bare a-Al₂O₃, surface Al atom (bonded to 4 O, and to Cl of the adsorbate; 1.0 Å below the adsorbate-free surface's top heavy atom) beside reacted HfCl4 (split into Cl3Hf (on Al and O) and Cl (on Al)), coverage 0.90 per nm² by r2SCAN on r2SCAN+rVV10 geometries (remark: one small patch, and a learned potential made the glass; other products may be lower) => Bader effective charge of aluminum in the ground state 2.48 e, Q_Bader of Al (final state, incl. core-hole charge) 2.88 e
Ni2 Se1 Ta1 Te1 (space group Pnma, no. 62), r2SCAN structure, axes b < a < c by HSE06 + Boltzmann transport with a constant mean free path (remark: the same calculation in r2SCAN missed its lab check; without dispersion, so weakly bound layers or chains may lie too far apart; a component's sign depends on the scattering that is assumed; so anisotropic that a polycrystal's value can lie far from the mean; numerically unsure, as it hardly conducts in one direction) => ordinary R_H at 295 K (H ∥ a, low-field limit, negative if electron-like) 4.27 ×10⁻¹⁰ m³/C, low-field Hall coefficient R_0 for H ∥ b at T = 295 K 0.225 ×10⁻¹⁰ m³/C, low-field ordinary R_H (295 K, H ∥ c) 4.25 ×10⁻¹⁰ m³/C, directional mean of the ordinary Hall coefficient for ω_cτ ≪ 1 at 295 K (R_H < 0 for electrons) 2.92 ×10⁻¹⁰ m³/C
F⁻-mediated Ge–Ge scission of GeH(GeH₃)(SiH₃)-GeH₃ (a cluster representing SiGe) in aqueous medium, 3 further explicit waters, etchant at 1 mol/L, direct path with no adduct by LC-ωPBE-D3(BJ)/SMD//B3LYP-D4 (remark: this method missed its lab check; no saddle was found, so a constrained structure stands in for it) => Gibbs free energy of the first transition state (Ge-F bond formation and Ge-Ge bond cleavage) relative to the separated reactants at 25 °C 171.6 kJ/mol
amorphous oxide of Ga and Zn in the atomic ratio 5:1, O atom (bonded to 3 Ga at 1.84 to 1.95 Å), defect-free, quenched sample 1 by r2SCAN meta-GGA (remark: such values missed their lab check; a learned potential made the glass) => ¹⁷O quadrupole coupling constant (C_Q) 5.25 MHz, η (EFG) 0.86
amorphous mixed oxide of indium, gallium and zinc in the atomic proportions 1:1:4, H atom (of a hydroxyl; nearest O at 0.972 and 1.99 Å; its O has Zn at 2.02 Å (which has 4 O), Zn at 2.27 Å (5 O), In at 2.30 Å (6 O)) at interstitial H (charge -1; as a hydroxyl; nearest metals Zn at 2.5 Å, In at 2.5 Å, Zn at 2.6 Å, Zn at 2.6 Å and In at 2.7 Å) by HSE06 on r2SCAN geometries (remark: such values missed their lab check, which had only other elements; a learned potential made the glass; it may ionize in a larger cell; metals trap two of the electrons, and in HSE06 such forms are almost never as stable as charge +1; includes a lasting rearrangement of the glass) => ²H NMR quadrupolar coupling parameter C_Q 0.275 MHz, η (EFG) 0.01
clean Ru(0001) surface, reaction HfCp(NMe2)3 → C11H22HfN3* + H* (by C-H scission; HfCp(NMe2)3 = (cyclopentadienyl)tris(dimethylamido)hafnium) at a full inhibitor layer of ethanethiol (bound by EtSH → C2H5S* + ½ H2; 6.3 per nm²), less one molecule per cell,, 1.57 nm² cell by r2SCAN+rVV10 (remark: not checked against measurements; an unconfirmed saddle; the inhibitors move aside, over an unknown barrier) => transition-state energy relative to the separated reactants 1.28 eV, activation energy E_a referenced to the adsorbed state 2.06 eV, increase in TS energy caused by the inhibitor, relative to the uninhibited surface, each at its best site 4.33 eV
sixfold-coordinated site on the α-AlF₃ (01-12) surface, reaction Al(dmae)* + F* + Hdmae(g) → Al(dmae)2* + HF(g) (dmae = 2-dimethylaminoethoxide) at a top Al atom (originally bonded to 6 F), 1.92 nm² cell by HSE06-D3(BJ)//r2SCAN+rVV10 (remark: not checked against measurements; crowded by its periodic images) => reaction energy of ligand uptake -0.21 eV
elementary step Mo(CH₂CHCH₂)* + * → Mo* + CH₂CHCH₂* on Mo(111) by harmonic transition-state theory on RPBE//rev-vdW-DF2 => log10 of the forward rate coefficient in s⁻¹ at 200 °C 5.4, log10 of the forward rate coefficient in s⁻¹ at 300 °C 6.8, log10 of the forward rate coefficient in s⁻¹ at 400 °C 7.7, log10 of the site-normalized backward rate constant in s⁻¹ at unit coverages, 300 °C 9.7
gas-phase reaction SiFCl3 → SiCl3 + F by a collision-limit estimate on PBE0-D3(BJ) (remark: not checked against measurements) => log10(k∞,max/s⁻¹) at 200 °C -50.1, log10(k∞,max/s⁻¹) at 300 °C -38.3, log10(k∞,max/s⁻¹) at 400 °C -30.0
CHCHO* dissociation into HCO* and CH* on Rh(111) by rev-vdW-DF2 (remark: not checked against measurements) => reaction energy for separately adsorbed reactants and products -0.35 eV
adlayer of NO on the Si-terminated (110) surface of Mo₃Si, 1.35 nm² cell by r2SCAN+rVV10//rev-vdW-DF2 (remark: not checked against measurements; at best metastable in rev-vdW-DF2; a forced packing, past saturation; lies above a mixture of thinner and denser layers in rev-vdW-DF2; a structure isn't fully relaxed) => coverage-averaged adsorption energy at 14.8/nm², per adsorbate, negative when stable -1.43 eV
amorphous InGaZnO4 (cooled at 270 K/ps), Ga atom (bonded to 5 O; 3.53 Å from the defect) at an O vacancy holding two H (charge 0; as two H on metals; the missing O was bonded to 3 Zn; nearest metals Zn at 1.6 Å, Zn at 2.1 Å, Zn at 2.3 Å, Zn at 3.1 Å and In at 3.7 Å) by LAK on r2SCAN geometries (remark: such values missed their lab check; a learned potential made the glass) => ⁷¹Ga quadrupole coupling C_Q (eQV_zz/h) 13.3 MHz